First-principles data

hafnia (HfO2) [Pca2_1], substitutional C impurity at the O site complexed with a substitutional Ti impurity at the Hf site (C_{O}–Ti_{Hf}), charge +1, spin 1/2, on the O site with 3 Hf at a mean 2.10 Å, about C1 symmetry, nucleus: O with 3 Hf at 2.12 to 2.22 Å and 1 Ti at 2.19 Å, 2.91 Å from the atom with the most spin / HSE06 hybrid DFT (remark: this charge is never the stable one; the electron may be partly the host's own) / principal ¹⁷O hyperfine value (smallest in size): -5.17 MHz / principal ¹⁷O hyperfine value (middle in size): -5.31 MHz / principal ¹⁷O hyperfine value (largest in size): -11.7 MHz / core-polarization part of the isotropic ¹⁷O hyperfine coupling: 1.35 MHz